| Formula | Method | Remark | Result |
|---|---|---|---|
| Fm-3m KCl(100) on P63/mmc SrCuAs(10-10) | r2SCAN+rVV10 | - | W_sep 0.498 J/m²; shortest distance across the interface 2.40 Å; interface dipole -2.49 eV |
| Na3Sb(0001) on rhombohedral Al2O3(0001), coincidence cell 3 | r2SCAN+rVV10 | - | W_sep 1.38 J/m²; shortest distance across the interface 2.19 Å; interface dipole -0.771 eV |
| InGaAs2(100) [zincblende (110)] on Ge(110) | r2SCAN+rVV10 | - | W_sep 2.03 J/m²; shortest distance across the interface 2.44 Å; interface dipole -0.0671 eV |
| hexagonal C(0001) on cubic ZnS(110) | r2SCAN+rVV10 | this method failed a lab check: work of separation | W_sep 0.251 J/m² |